Calculated properties

Within r²SCAN+rVV10, SnS$_2$O$_8$ in #12 is found to have an electron band mass of 0.74 m_e.

γ-TeO2 in P212121 was studied in r²SCAN, where its electron band mass equals 0.67 m_e.

Within HSE06+D3, Hf$_4$ZrS$_6$Se$_4$ in #156 (0.5 GPa) (remark: doubtful: the result may have an error that comes from the set-up or the analysis) is found to have an electron band mass of 0.62 m_e.

Within GGA-PBEsol, KCuF$_6$ in #148 (remark: doubtful) is found to have an electron band mass of 6.29 m_e.